Simulation summary

* Ni (Fm-3m), Sn on Ni's site at the 1/2⟨110⟩ edge dislocation, Burgers vector 1/2⟨110⟩, line along ⟨112⟩, glide plane (111), one defect per 8.7 Å of line: RPBE distance from Sn to its nearest atom (in the bulk) 2.59 Å, Löwdin charge of Sn (in the bulk) -0.65 e, Hirshfeld moment of Sn (in the bulk) 0.05 μB